Computed values

one Ir adatom on strained Cu(110) (εxx = εyy = +3%); DFT-PBEsol (remark: not checked against measurements; the adatom is metastable, as it's lower once it enters or rearranges the surface); Ea for hopping along the fast-diffusion direction 0.526 eV; hopping diffusion barrier along the second easiest direction 2.101 eV; Ea for exchange with a surface atom 0.334 eV
isolated Ir adatom on one pseudomorphic Ir layer grown on Ru(0001); RPBE (remark: not checked against measurements; the added element's arrangement is assumed); Ea for hopping along the fast-diffusion direction 0.354 eV